DFT results

HfMo2O8, neutral missing oxygen atom (2-fold site) in a sheet, 33 atoms/cell by SCAN => electron affinity χ 5.36 eV
orthorhombic Ba2CaF6 (Immm, No. 71) by HISS (remark: doubtful) => harmonic mean of the directional hole effective masses 3.918 m₀
tetragonal W4Ag (I4/m, No. 87) by HISS => density of states within about 0.4 eV of the Fermi energy 0.507 states/eV per atom
orthorhombic ScZr2Co (Pnma, No. 62), (100)-oriented surface, film 15.4 angstroms in thickness by GGA-PBEsol => E_surf 1.92 J/m²
tetragonal BiTeS2O (P4/nmm, No. 129), neutral missing oxygen atom, 40 atoms/cell by r²SCAN => mean outward NN displacement Δr around the defect -0.007 angstrom, displacement d_max of the most displaced host atom 0.105 angstrom
tetragonal Ba2MgAl3Ge4 (P-4m2, No. 115) by GGA-PBEsol => density of states within about 0.4 eV of the Fermi energy 0.300 states/eV per atom
tetragonal CrCo5As (P4/mmm, No. 123), neutral missing chromium atom, 28 atoms/cell by PBEsol+DMFT => maximum PM-phase persistent d-shell moment 0.518 μB, largest instantaneous d-shell magnetic moment 2.050 μB
tetragonal ScAu4Zn3 (P4/mmm, No. 123) by r²SCAN => density of states within about 0.4 eV of the Fermi energy 0.342 states/eV per atom
tetragonal WRu3 (I4/mmm, No. 139) by MACE-MPA-0 (machine-learned potential) => lowest optical phonon frequency at Γ (imaginary shown as negative) 103.4 1/cm
trigonal Nb2CSTe (P3m1, No. 156) by SevenNet-l3i5+D3(BJ) (machine-learned potential) (remark: without LO-TO splitting) => top zone-centre optical mode 576 1/cm
tetragonal ScIrAu2 (P4/mmm, No. 123), neutral missing scandium atom, 32 atoms/cell by r²SCAN => density of states within about 0.4 eV of the Fermi energy 0.339 states/eV per atom
NbRhAs2 (Pnma), Au substituting for Rh, 1 in 8 by r²SCAN+rVV10 => density of states within about 0.4 eV of the Fermi energy 0.371 states/eV per atom
tetragonal BaSn3 (I4/mmm, No. 139) by r²SCAN+SOC => density of states within about 0.4 eV of the Fermi energy 0.462 states/eV per atom
monoclinic In2Ga3P2Sb3 (Cm, No. 8), (010)-oriented surface, film 6.4 angstroms in thickness by HISS+SOC => electron affinity χ 4.48 eV
tetragonal ordered In0.5Ga0.5As (P-4m2, No. 115) by PET-MAD-S 1.6 (machine-learned potential) => V/N 25.6 Å^3/atom
monoclinic Li2Ba2ZrS5 (C2/m, No. 12), (010)-oriented surface, film 4.0 angstroms in thickness by HSE => calculated direct band gap 3.537 eV
trigonal Hf3Zr2TaN6 (P3m1, No. 156), substitutional sulfur on the nitrogen site (site 5 of 6), 1 out of 24 by r²SCAN => density of states within about 0.4 eV of the Fermi energy 0.269 states/eV per atom
tetragonal Cs2PbCl2Br2 (I4/mmm, No. 139), (100)-oriented surface, film 8.4 angstroms in thickness by PET-OMAD-S (machine-learned potential) => E_surf 0.12 J/m²
rhombohedral HfWTi3C5 (R3m, No. 160), neutral missing titanium atom (site 3 of 3), 40-atom supercell, referenced to the pure elements by r²SCAN => formation enthalpy 9.31 eV
IrAsTe (P21/c) by r²SCAN+SOC (remark: doubtful: it includes the strain energy of another functional's geometry) => formation energy -0.48 eV per atom
trigonal Ti2Rh3Cu (P-3m1, No. 164), (10-10)-oriented surface, film 11.1 angstroms in thickness by r²SCAN => work function φ 4.06 eV
monoclinic Ag2HgSiS3Se (Cm, No. 8), (010)-oriented surface, film 7.9 angstroms in thickness by WC => electron affinity χ 4.30 eV
trigonal Pt5S5Se4Te (P3m1, No. 156) by LDA => density of states within about 0.4 eV of the Fermi energy 0.266 states/eV per atom
monoclinic Pb3S2Se (P2_1/m, No. 11), (010)-oriented surface, film 9.0 angstroms in thickness by HSE (remark: doubtful: the cells may differ in a second way, such as a distortion that only some of them made, so their differences needn't come from the stated change) => electron affinity χ 3.33 eV